Calculated properties

compound, space group, case, theory, remark, energy relative to the unstrained cell [meV/atom], "mean in-plane stress, positive in tension [GPa]"
In3V3N8, Pm, +3.6% biaxial strain in the (001) plane, PET-OMAD-S (machine-learned potential), -, 15.22, 4.739
tetragonal Pt2Si, -, "biaxial ε_∥ = +1.6%, (110) plane", PET-MAD-S 1.6 (machine-learned potential), doubtful, 5.751, 3.780